Crystal  Symmetry  Case  Functional  Surface energy [J/m²]
Mg₂Zn₃SeS₄  I4̄m2  (101) slab  r2SCAN+rVV10  0.8